Q: What does PBEsol+DMFT give for CoPt2Cu2 [P-3m1] (+1.2% uniaxial strain along [0001])?
A: The largest long-lived d-shell local moment in the paramagnetic state is 1.747 Bohr magnetons and the largest instantaneous d-shell magnetic moment is 1.929 Bohr magnetons.

Q: What does HSE give for H5 Rb4 Tl1 [No. 166]?
A: The V/N is 26 Å3/atom.